amorphous form of In2O3, In atom (bonded to 6 O; 3.95 Å from the defect) at an O vacancy (charge +2; the missing O was bonded to 3 In; nearest metals In at 2.1 Å, In at 2.2 Å, In at 2.5 Å, In at 3.4 Å and In at 3.8 Å)
functional: HSE06 on r2SCAN geometries
remark: such values missed their lab check, which had only other elements; a learned potential made the glass
nuclear quadrupole interaction constant C_Q(¹¹⁵In): 171 MHz

a-InGaZnO (In:Ga:Zn = 2:3:1), In atom (bonded to 6 O; 3.89 Å from the defect) at an O vacancy holding one H (charge +1; as H on metal; the missing O was bonded to 2 Ga and 1 Zn; nearest metals Ga at 1.7 Å, Zn at 2.2 Å, Ga at 2.2 Å, Zn at 2.8 Å and Ga at 3.2 Å)
functional: LAK on r2SCAN geometries
remark: such values missed their lab check, which had only other elements; a learned potential made the glass; includes a lasting rearrangement of the glass
nuclear quadrupole interaction constant C_Q(¹¹⁵In): 124 MHz

amorphous form of InGaZnO4, In atom (bonded to 6 O; 3.23 Å from the defect) at an O vacancy with one H 4.1 Å away (charge -1; as H on metal; the missing O was bonded to 2 Ga and 1 Zn; the metals nearest to the vacant site are In at 2.0 Å, In at 2.1 Å, In at 2.4 Å, Ga at 2.8 Å and Ga at 3.5 Å)
functional: DFT-r2SCAN
remark: such values missed their lab check, which had only other elements; a learned potential made the glass; it may ionize in a larger cell; metals trap two of the electrons, and in HSE06 such forms are almost never as stable as charge +1
nuclear quadrupole interaction constant C_Q(¹¹⁵In): 169 MHz
quadrupole asymmetry parameter η: 0.72

a-InGaZnO (In:Ga:Zn = 10:1:1), In atom (bonded to 5 O; 3.38 Å from the defect) at interstitial H (charge -1; as a hydroxyl; nearest metals In at 2.6 Å, In at 2.6 Å, In at 2.8 Å, In at 2.9 Å and Zn at 2.9 Å)
functional: DFT-r2SCAN
remark: such values missed their lab check, which had only other elements; a learned potential made the glass; metals trap two of the electrons, and in HSE06 such forms are almost never as stable as charge +1; includes a lasting rearrangement of the glass
nuclear quadrupole interaction constant C_Q(¹¹⁵In): -138 MHz
quadrupole asymmetry parameter η: 0.80

a-InGaZnO (In:Ga:Zn = 2:1:3), In atom (bonded to 5 O; to 6 O without the defect; 2.57 Å from the defect) at an O vacancy holding two H (charge 0; as two H on metals; the missing O was bonded to 3 In and 1 Zn; nearest metals In at 2.0 Å, In at 2.1 Å, Zn at 2.5 Å, In at 2.6 Å and Zn at 3.2 Å)
functional: DFT-r2SCAN
remark: such values missed their lab check, which had only other elements; a learned potential made the glass
nuclear quadrupole interaction constant C_Q(¹¹⁵In): -256 MHz
quadrupole asymmetry parameter η: 0.35

non-crystalline In-Ga oxide of metal composition In:Ga = 3:1, In atom (bonded to 5 O and 1 H; to 5 O without the defect; 2.01 Å from the defect) at interstitial H (charge -1; as H on metal; nearest metals In at 1.7 Å, In at 2.0 Å, In at 3.0 Å, In at 3.3 Å and In at 3.4 Å)
functional: DFT-r2SCAN
remark: such values missed their lab check, which had only other elements; a learned potential made the glass; usually not the lowest form at this charge
nuclear quadrupole interaction constant C_Q(¹¹⁵In): 131 MHz
quadrupole asymmetry parameter η: 0.53

non-crystalline In-Ga oxide of metal composition In:Ga = 1:2, In atom (bonded to 6 O; 3.92 Å from the defect) at interstitial H (charge +1; as a hydroxyl; nearest metals In at 2.5 Å, In at 2.5 Å, In at 2.7 Å, Ga at 2.7 Å and Ga at 2.7 Å)
functional: HSE06 on r2SCAN geometries
remark: such values missed their lab check, which had only other elements; a learned potential made the glass
nuclear quadrupole interaction constant C_Q(¹¹⁵In): 338 MHz

a-InGaZnO (In:Ga:Zn = 4:1:1), In atom (bonded to 6 O; 2.67 Å from the defect) at two interstitial H from a split H2 (charge 0; as one H on metal and a hydroxyl; the metals nearest to either H are In at 1.8 Å, In at 2.6 Å, In at 2.6 Å, In at 2.6 Å and In at 2.7 Å)
functional: HSE06 on r2SCAN geometries
remark: such values missed their lab check, which had only other elements; a learned potential made the glass
nuclear quadrupole interaction constant C_Q(¹¹⁵In): -175 MHz

a-InGaZnO (In:Ga:Zn = 3:2:1), In atom (bonded to 5 O at 2.06 to 2.23 Å), pristine structure from quench run 7
functional: DFT-r2SCAN
remark: such values missed their lab check, which had only other elements; a learned potential made the glass
nuclear quadrupole interaction constant C_Q(¹¹⁵In): -114 MHz
quadrupole asymmetry parameter η: 0.83

non-crystalline In-Zn oxide of metal composition In:Zn = 1:2, In atom (bonded to 6 O at 2.11 to 2.63 Å), pristine structure from quench run 3
functional: DFT-r2SCAN
remark: such values missed their lab check, which had only other elements; a learned potential made the glass
nuclear quadrupole interaction constant C_Q(¹¹⁵In): 214 MHz
quadrupole asymmetry parameter η: 0.13

a-InGaZnO (In:Ga:Zn = 3:1:2), In atom (bonded to 5 O and 1 H; to 6 O without the defect; 2.07 Å from the defect) at an O vacancy holding one H (charge -1; as H on metal; the missing O was bonded to 1 In, 1 Ga and 2 Zn; nearest metals Ga at 2.0 Å, Zn at 2.1 Å, Zn at 2.1 Å, In at 2.5 Å and Ga at 3.3 Å)
functional: DFT-r2SCAN
remark: such values missed their lab check, which had only other elements; a learned potential made the glass; it may ionize in a larger cell; metals trap two of the electrons, and in HSE06 such forms are almost never as stable as charge +1
nuclear quadrupole interaction constant C_Q(¹¹⁵In): -164 MHz
quadrupole asymmetry parameter η: 0.37

non-crystalline In-Zn oxide of metal composition In:Zn = 5:1, In atom (bonded to 5 O; to 6 O without the defect; 2.23 Å from the defect) at an O vacancy (charge +2; the missing O was bonded to 4 In; nearest metals In at 2.2 Å, In at 2.2 Å, In at 2.4 Å, In at 2.4 Å and In at 3.0 Å)
functional: LAK on r2SCAN geometries
remark: such values missed their lab check, which had only other elements; a learned potential made the glass
nuclear quadrupole interaction constant C_Q(¹¹⁵In): -260 MHz

amorphous In-Ga oxide (In:Ga = 1:5), In atom (bonded to 6 O; 3.07 Å from the defect) at interstitial H (charge +1; as a hydroxyl; nearest metals Ga at 2.4 Å, In at 2.6 Å, Ga at 2.7 Å, Ga at 2.9 Å and Ga at 3.0 Å)
functional: DFT-r2SCAN
remark: such values missed their lab check, which had only other elements; a learned potential made the glass
nuclear quadrupole interaction constant C_Q(¹¹⁵In): -180 MHz
quadrupole asymmetry parameter η: 0.57

amorphous In-Ga oxide (In:Ga = 2:1), In atom (bonded to 6 O; to 5 O without the defect; 3.85 Å from the defect) at interstitial H (charge -1; as H on metal; nearest metals Ga at 1.6 Å, In at 2.5 Å, In at 2.8 Å, In at 3.0 Å and Ga at 3.2 Å)
functional: LAK on r2SCAN geometries
remark: such values missed their lab check, which had only other elements; a learned potential made the glass; usually not the lowest form at this charge
nuclear quadrupole interaction constant C_Q(¹¹⁵In): 164 MHz

non-crystalline In-Ga oxide of metal composition In:Ga = 1:1, In atom (bonded to 5 O; 3.73 Å from the defect) at an O vacancy (charge +2; the missing O was bonded to 1 In and 2 Ga; nearest metals In at 2.4 Å, Ga at 2.9 Å, In at 3.3 Å, Ga at 3.4 Å and Ga at 3.5 Å)
functional: LAK on r2SCAN geometries
remark: such values missed their lab check, which had only other elements; a learned potential made the glass; includes a lasting rearrangement of the glass; the sign means little, as η is near 1
nuclear quadrupole interaction constant C_Q(¹¹⁵In): -106 MHz

non-crystalline In-Zn oxide of metal composition In:Zn = 2:1, In atom (bonded to 6 O; 2.67 Å from the defect) at interstitial H (charge +1; as a hydroxyl; nearest metals Zn at 2.4 Å, In at 2.6 Å, In at 2.7 Å, In at 2.7 Å and Zn at 3.0 Å)
functional: LAK on r2SCAN geometries
remark: such values missed their lab check, which had only other elements; a learned potential made the glass; includes a lasting rearrangement of the glass
nuclear quadrupole interaction constant C_Q(¹¹⁵In): -130 MHz